{"compound": "Sr-Ag-Cu compound SrAgCu", "space_group": "I-4m2, tetragonal", "system": "(100) slab, film thickness 6.4 Å", "method": "HSE06", "work function Φ [eV]": 3.33}
{"compound": "La2AgSi", "system": "(010) film, about 9 Å thick (on the ordered crystal's own axes), with Cu for the outermost Ag", "method": "PBEsol", "work function Φ [eV]": 2.88}
{"compound": "MnRhCoZn", "space_group": "F-43m", "system": "(110) surface, 6.1 Å film", "method": "PBEsol", "work function Φ [eV]": 4.78}
{"compound": "Sr-La compound SrLa4", "space_group": "I4/mmm, tetragonal", "system": "(101) slab, film thickness 11.0 Å", "method": "PBEsol", "work function Φ [eV]": 2.87}
{"compound": "NbRh5", "space_group": "Cmmm", "system": "(100) surface, 5.7 Å film", "method": "LDA", "work function Φ [eV]": 4.82}
{"compound": "CaRh2GeP", "space_group": "I4mm", "system": "(100) surface, 10.1 Å film", "method": "PBEsol", "work function Φ [eV]": 4.05}
{"compound": "V-Mn compound V10Mn", "space_group": "C2/m, monoclinic", "system": "(100) slab, film thickness 6.9 Å", "method": "HSE06", "work function Φ [eV]": 3.88}
{"compound": "Nb2VMo", "space_group": "Fm-3m", "system": "(110) surface, 11.2 Å film", "method": "r²SCAN", "work function Φ [eV]": 4.60}
{"compound": "Fe-Cu compound FeCu8", "space_group": "I4/mmm, tetragonal", "system": "(100) slab, film thickness 7.6 Å", "method": "HSE12", "remark": "not the ground state", "work function Φ [eV]": 4.40}
{"compound": "NbW2Mo", "space_group": "Immm", "system": "(010) surface, 4.5 Å film", "method": "HSE06", "work function Φ [eV]": 4.50}
{"compound": "BaIrGa2", "space_group": "R-3m", "system": "(11-20) surface, 6.4 Å film", "method": "HSE12", "work function Φ [eV]": 3.21}
{"compound": "Zr2Ge (zirconium germanide)", "space_group": "I4/mcm, tetragonal", "system": "(101) slab, film thickness 4.2 Å", "method": "r²SCAN", "work function Φ [eV]": 3.58}
{"compound": "LaAs2 (lanthanum diarsenide)", "space_group": "P2_1/c, monoclinic", "system": "(010) slab, film thickness 6.8 Å", "method": "r²SCAN", "work function Φ [eV]": 4.25}
{"compound": "rock-salt GaTe", "space_group": "Fm-3m", "system": "(001) surface, 14.5 Å film", "method": "r²SCAN", "remark": "doubtful", "work function Φ [eV]": 4.70}
{"compound": "MgPtAs (magnesium platinum arsenide)", "space_group": "F-43m, cubic", "system": "(110) slab, film thickness 10.7 Å", "method": "LDA", "work function Φ [eV]": 4.28}
{"compound": "Mg-Pd-Sn compound Mg6Pd5Sn", "space_group": "Immm, orthorhombic", "system": "(010) slab, film thickness 10.0 Å", "method": "optPBE-vdW", "work function Φ [eV]": 3.47}
{"compound": "Ce-Pd-Cd compound CePdCd", "space_group": "P-62m, hexagonal", "system": "(10-10) slab, film thickness 13.1 Å", "method": "PBEsol", "work function Φ [eV]": 3.03}
{"compound": "SrNi4Sn2", "system": "(101) film, about 8 Å thick, with Pt for the outermost Ni", "method": "HSE06", "work function Φ [eV]": 3.84}
{"compound": "CeScSi (cerium scandium silicide)", "space_group": "I4/mmm, tetragonal", "system": "(001) slab, film thickness 7.8 Å", "method": "PBEsol+SOC", "work function Φ [eV]": 2.36}
{"compound": "YNbAsO", "space_group": "P4/nmm", "system": "(100) surface, 5.9 Å film", "method": "HISS", "work function Φ [eV]": 3.62}
{"compound": "CuTiGe (copper titanium germanide)", "space_group": "P6_3mc, hexagonal", "system": "(11-20) slab, film thickness 8.1 Å", "method": "HSE06", "work function Φ [eV]": 4.50}
{"compound": "W-Fe-Al compound WFe5Al4", "space_group": "P4/mmm, tetragonal", "system": "(101) slab, film thickness 11.3 Å", "method": "PBEsol", "work function Φ [eV]": 4.23}
{"compound": "PtPdNi2", "space_group": "R-3m", "system": "(11-20) surface, 8.0 Å film", "method": "PBEsol", "work function Φ [eV]": 4.94}
{"compound": "Cu7GaSi2", "space_group": "I4/mmm", "system": "(100) surface, 7.9 Å film", "method": "BEEF-vdW", "work function Φ [eV]": 4.85}